Simulation summary

| Compound | Space group | System | Method | Remark | Result |
|---|---|---|---|---|---|
| Cr3N | P6322 | (11-20) surface, 11.5 Å film | mBEEF | - | E_vac − E_F 3.59 eV |
| AlGa3NAs3 | Pmm2 | O_i (q = 0), supercell of 32 atoms | r2SCAN meta-GGA | - | calculated largest gap near E_F 0.603 eV; calculated highest occupied to lowest unoccupied eigenvalue gap 0.603 eV |
| AlGeTe3 | P-31m | sheet, 2 layers | r²SCAN-L | - | hole effective mass (harmonic mean over directions) 0.258 m_0 |
| Sc4CN | P2/m | V_N (q = 0), 24-site supercell, all Δμ = 0 relative to the elemental phases | r2SCAN meta-GGA | - | energy of formation 4.79 eV |
| NiPtFe4 | Pmmm | (110) surface, 6.2 Å thick film | r2SCAN meta-GGA | doubtful | density of electronic states g(E) within roughly 0.2 eV on either side of the Fermi level 0.757 states/eV per atom; spin polarization near the Fermi level -62.61 %; maximum local spin moment 3.242 Bohr magnetons |
| Zr2Te | C2/m | (100) surface, 15.2 Å thick film | r²SCAN+D3(BJ) | - | E_vac − E_F 4.03 eV |
| MgCoZn11 | P-1 | Sn substituting for Zn (next to 1 Co, 2 Mg and 9 Zn), 1 in 22 | r2SCAN meta-GGA | - | density of electronic states g(E) within roughly 0.4 eV on either side of the Fermi level 0.320 states/eV per atom |
| ScNiF5 | C2/c | neutral Ni-on-Sc antisite, 28-atom cell | r2SCAN meta-GGA | not the ground state | mean radial displacement of the defect's first coordination shell (positive outward) 0.043 Å; maximum atomic displacement in the host lattice 0.181 Å |